Simulation summary

Task: estimate the PET-OMat-S (machine-learned potential) result for Y3Sc3FeSbP (Pm).
Answer: cell volume per atom 22.8 A^3/atom